| Compound | Symmetry | Theory | Remark | Alloy formation enthalpy from the Fm-3m parent compounds Cs2InBiCl6 and Cs2InBiBr6 [meV/atom] |
|---|---|---|---|---|
| Cs2InBiBr4Cl2 | I4/mmm | PBE+SOC | doubtful: it includes the strain energy of another functional's geometry | 1.872 |
| Cs2InBiBrCl5 | I4mm | PET-OMat-S (machine-learned potential) | doubtful: the cell and its end members may not have kept one structure | -1.991 |